Simulation summary

At the r²SCAN level, hexagonal Pt2In (space group P63/mmc, no. 194) (+1% equibiaxial strain in (0001)) shows a lattice strain perpendicular to the (0001) planes of -0.647 %. At the r2SCAN+rVV10 level, tetragonal VNi (space group I41/amd, no. 141) shows a mean atomic volume of 11.8 Å3/atom. At the r2SCAN+D3(BJ) level, triclinic C10H18Br2N4S2Sn (space group P-1, no. 2) (pressurized to 1.5 GPa) shows a d_max from C to its first coordination shell of 1.348 angstrom and a volume change of -9.155 %. At the HSE level, LaMoO4 (space group I41/amd) (remark: doubtful: it includes the strain energy of another functional's geometry) shows an E_form of -2.67 eV/atom. According to vdW-DF3-opt1, hexagonal Ta2SiC (space group P63/mmc, no. 194) has an E_form of -0.58 eV/atom. At the MACE-MPA-0 (machine-learned potential) level, YbBr2 (space group Pnnm) (remark: doubtful) shows an incompressibility of 29 GPa. At the GGA-PBEsol level, orthorhombic W2Ru5Ni (space group Amm2, no. 38) (remark: without LO-TO splitting) shows a highest-frequency Γ mode without LO–TO splitting of 263 cm^-1. According to r²SCAN, Hf2ZrTiN4 (space group C2/m) has an a-axis lattice constant of 10.49 angstrom, a b-axis length of 3.170 angstrom, a unit-cell edge length c of 5.491 angstrom, a D_calc of 10.20 g/cc, an avg. NN distance rNN of 2.204 angstrom and an interaxial angle β in the conventional cell of 99.96 °.